A-type lanthanum oxide, Ni interstitial by r2SCAN with HSE06 band edges (remark: a lower state may be missing; less sure for a partly filled d or f shell; r2SCAN misplaces the host's 4f levels; the host's gap may be too narrow) -> transition level ε(+2/+1) measured from the VBM 2.51 eV, transition level ε(+2/+1) measured down from the CBM 2.77 eV, transition level ε(+1/0) measured from the VBM 2.84 eV, transition level ε(+1/0) measured down from the CBM 2.44 eV, transition level ε(0/-2) measured from the VBM 4.70 eV, transition level ε(0/-2) measured down from the CBM 0.58 eV
cristobalite-like germanium diselenide (I-42d), B interstitial by hybrid DFT (HSE06) (remark: a lower state may be missing; the guest may have taken a host atom's site; a charge may not be stable; the host's gap may be too narrow; this method missed its lab check) -> transition level ε(+1/0) measured from the VBM 1.15 eV, transition level ε(+1/0) measured down from the CBM 1.34 eV
hafnium silicate (I41/amd), Si-site Sb by r2SCAN with HSE06 band edges (remark: a charge may not be stable; the host's gap may be too narrow; this method missed its lab check) -> transition level ε(+1/0) measured from the VBM 3.76 eV, transition level ε(+1/0) measured down from the CBM 3.49 eV, transition level ε(0/-1) measured from the VBM 3.93 eV, transition level ε(0/-1) measured down from the CBM 3.32 eV
added Ru atom in a-Ta2O5, most stable site in each amorphous cell, cell-averaged by DD-PBE0 on r2SCAN geometries (remark: not checked against measurements; a learned potential made the glass) -> transition level ε(+4/+3) measured from the VBM 2.26 eV, transition level ε(+3/+2) measured from the VBM 2.96 eV, transition level ε(+2/+1) measured from the VBM 3.64 eV, transition level ε(+1/0) measured from the VBM 3.70 eV
single Cl atom adsorbed on a suspended 2H-WSe2 monolayer by r2SCAN+rVV10 + SOC (remark: such values missed their lab check) -> transition level ε(+1/0) measured from the VBM -0.51 eV, transition level ε(+1/0) measured down from the CBM 1.92 eV, absolute (+1/0) transition level (vacuum level = 0) -5.59 eV, transition level ε(0/-1) measured from the VBM 0.38 eV, transition level ε(0/-1) measured down from the CBM 1.03 eV, absolute (0/-1) transition level (vacuum level = 0) -4.71 eV
ferroelectric lithium tantalate (R3c), Mo interstitial by hybrid DFT (HSE06) (remark: a lower state may be missing; less sure for a partly filled d or f shell; the host's gap is unsure; the guest may have taken a host atom's site; this method missed its lab check) -> transition level ε(+2/0) measured from the VBM 4.56 eV, transition level ε(+2/0) measured down from the CBM 0.92 eV
diamond cubic silicon (Fd-3m), substitutional Pt, most stable configuration of each charge state by DFT (r2SCAN) (remark: the spin is unsure) -> transition level ε(0/-1) measured from the VBM 0.70 eV, ∂(ε(0/-1) − E_VBM)/∂P 0 meV/GPa, pressure coefficient of the energy separation from the (0/-1) level up to the CBM -17 meV/GPa [experiment: Si (Fd-3m): defect level above the valence band 0.42 eV (for Pt, acceptor, lower of two levels)]
alpha-gallium oxide, Ti interstitial by G0W0 from r2SCAN + r2SCAN relaxation energies (remark: a lower state may be missing; the guest may have taken a host atom's site; less sure for a partly filled d or f shell; an unsure finite-size correction; a charge may not be stable; the host's gap may be too narrow; not converged with the cell's size; not checked against measurements) -> transition level ε(+4/+3) measured from the VBM 3.58 eV